3C-SiC, substitutional Ni on the Si site (NiSi), 3C polytype, charge 0, spin 1, about Cs symmetry, nucleus: Si with 4 C at 1.88 to 1.90 Å, 3.1 Å from the atom with the most spin, mean of 2 alike | DD-PBE0 on HSE06 geometries (remark: the isotropic part lacks core polarization) | isotropic ²⁹Si hyperfine coupling a: -6.45 MHz | axial ²⁹Si hyperfine coupling b (A∥ = a + 2b): -0.62 MHz
diamond cubic Si in Fd-3m, In–Au defect pair (InSi–AuSi), charge 0, spin 1, about C3v symmetry, nucleus: Si with 3 Si at 2.33 to 2.35 Å and 1 In at 2.54 Å, 4.26 Å from the atom with the most spin, mean of 3 alike | DD-PBE0 on HSE06 geometries (remark: the ground state is unsure; the isotropic part lacks core polarization) | isotropic ²⁹Si hyperfine coupling a: -5.46 MHz | axial ²⁹Si hyperfine coupling b (A∥ = a + 2b): -2.93 MHz